Computed values

PET-MAD-S 1.6 (machine-learned potential) run on ordered Zr0.5Hf0.5O2 (space group P-4m2, #115), biaxially strained by -1% in the (001) plane finished: energy relative to the unstrained cell = 4.171 meV/atom, mean in-plane stress, positive in tension = -6.046 GPa